Simulation summary

Task: estimate the hybrid DFT (HSE06) result for the complex formed by Cl at the C position and vanadium at the Si position in 4H-SiC (4H polytype, charge -1, spin 3/2, on the hexagonal site of C and the hexagonal site of Si, about Cs symmetry, nucleus: C with 3 Si at 1.83 to 1.84 Å and 1 V at 1.99 Å, 1.99 Å from the atom with the most spin, mean of 3 alike).
Answer: isotropic ¹³C hyperfine coupling a -8.97 MHz, axial ¹³C hyperfine coupling b (A∥ = a + 2b) -0.73 MHz, net spin on the atom (in its Voronoi cell) 0.001 electrons, net s spin on the atom (in its PAW sphere) -0.005 electrons and net p spin on the atom (in its PAW sphere) -0.025 electrons

Q: What does r2SCAN+rVV10 on rev-vdW-DF2 geometries give for an ordered monolayer of the carboxylic acid C12H25NO2 (R-COOH → RCOO* + H*, R = 11-aminoundecyl, H* on a surface anion) on bare m-HfO2(001) surface (remark: this kind of calculation missed its lab check; at one density or more, includes a rearrangement of the surface)?
A: The packing density with the lowest energy per molecule (out of 2.53 and 3.79) is 2.53 molecules/nm².

Q: What does HISS give for N_O near the a-SiO2/a-InGaZnO4 interface (a-InGaZnO4 side of interface 1, d = 1.3 Å) (remark: one site in one model; a metastable level in HSE06; the glass itself may hold the carrier; includes a wider rearrangement of the stack; an unsure charge correction; the same calculation in HSE06 missed its lab check)?
A: The transition level above valence band of amorphous InGaZnO4 (+5/+4) is 3.50 eV.

Task: estimate the harmonic transition-state theory on rev-vdW-DF2 result for the transfer of one hydrogen atom from AlH(CH3)2* to the surface, leaving Al(CH3)2*, on Al/Ir-terminated IrAl(110) with Ir preadsorbed at an areal density of 15.6 nm⁻² (A = 1.02 nm²) (remark: this method missed its lab check on clean surfaces' barriers; an adsorbed state may be short-lived).
Answer: log10 of the backward rate constant in s⁻¹ (300 °C, per site at unit coverages) 8.7

Q: What does PBEsol ΔSCF on r2SCAN+rVV10 geometries give for a surface Ga atom (bonded to 3 As, and to I of the adsorbate; 0.2 Å below the adsorbate-free surface's top heavy atom) beside reacted SiH2I2 (split into H2ISi (on As) and I (on Ga)) on bare GaAs(110) (coverage 0.74 per nm²) (remark: its lab check passed, but had no case like this; other products may be lower)?
A: The core-level Ga 2p3/2 binding-energy shift (relative to the substrate's own line) is 0.19 eV.

Task: estimate the rev-vdW-DF2//r2SCAN+rVV10 result for the removal of one surface atom as AuF3(g) on clean Au(111) surface after uptake of 3.4 F atoms/nm² (cell area 0.87 nm²) (remark: not checked against measurements; an upper bound).
Answer: removal energy (at the easiest site found, with any ligands taken from the surface) 3.68 eV

Task: estimate the DFT (PBEsol) result for Be-doped rocksalt Zn0.67Mg0.33O with 4.17% of the cation sites substituted (zero external stress, random alloy modelled by one Zn30Mg16Be2O48 SQS) (remark: not checked against measurements).
Answer: lattice constant a 4.243 Å

Task: estimate the PBEsol on HSE06 geometries result for the complex formed by Hf at the Al position and Ti at the Al position in 2H-AlN (charge +1, spin 1/2, about Cs symmetry, nucleus: Al with 4 N at 1.87 to 1.90 Å, 3.17 Å from the atom with the most spin, mean of 2 alike) (remark: the isotropic part lacks core polarization).
Answer: isotropic ²⁷Al hyperfine coupling a 9.31 MHz and axial ²⁷Al hyperfine coupling b (A∥ = a + 2b) 0.84 MHz

Task: estimate the LAK on r2SCAN geometries result for a Zn atom (bonded to 4 O; 2.53 Å from the defect) at an O vacancy with one H 3.2 Å away (charge -1; as H on metal; the missing O was bonded to 4 Zn; the metals nearest to the vacant site are Zn at 1.5 Å, Zn at 1.6 Å, Zn at 2.0 Å, Zn at 2.7 Å and Zn at 3.2 Å) in amorphous In-Zn oxide (In:Zn = 1:3) (remark: such values missed their lab check; a learned potential made the glass; it may ionize in a larger cell; metals trap two of the electrons, and in HSE06 such forms are almost never as stable as charge +1).
Answer: quadrupole coupling C_Q of ⁶⁷Zn 20.5 MHz

Q: What does r2SCAN on HSE06 geometries give for Nb at the Ga position in zinc-blende GaP in #216 (charge +1, spin 1/2, about D2d symmetry, nucleus: P with 4 Ga at 2.35 to 2.37 Å, 5.94 Å from the atom with the most spin, mean of 4 alike) (remark: the isotropic part lacks core polarization)?
A: The isotropic ³¹P hyperfine coupling a is -1.85 MHz and the axial ³¹P hyperfine coupling b (A∥ = a + 2b) is -0.82 MHz.

Task: estimate the RPBE result for a 2-atom Pt cluster on bare RuO2(110) (lowest form found, unreacted with the surface) (remark: the same calculation in r2SCAN+rVV10 missed its lab check; the slab's magnetism may be an artefact).
Answer: binding energy per atom against isolated adatoms (positive if bound) 0.62 eV, energy to detach one atom as an isolated adatom 1.23 eV, energy per atom relative to the bulk metal 1.60 eV and binding energy per atom against free atoms (positive if bound) 3.22 eV

Task: estimate the RPBE result for Cr diffusion along the (10-12)[1-210] symmetric tilt grain boundary in hcp Ru (remark: the same calculation in r2SCAN missed its lab check).
Answer: energy of the substitutional Cr above the most stable state of Cr there 0.00 eV, energy of the pair of substitutional Cr and a vacancy on Ru sites above the most stable state of Cr there 1.50 eV and energy of the Cr interstitial or interstitialcy above the most stable state of Cr there 2.91 eV